First-principles data

- MnPt15In4 (P4/mmm): DFT (r2SCAN) electrons per atom (filled shells, Mn 3d) 5.5, band centre from the Fermi level (filled shells, Mn 3d) -2.83 eV, electrons per atom (filled shells, Pt 5d) 9.0, band centre from the Fermi level (filled shells, Pt 5d) -3.20 eV, electrons per atom (filled shells, In 5s) 1.2, band centre from the Fermi level (filled shells, In 5s) -6.43 eV
- monoclinic LiAg2PuO4 (P2/m, #10): r2SCAN+U electrons per atom (filled shells, O 2p) 4.8, band centre from the valence band top (filled shells, O 2p) -3.09 eV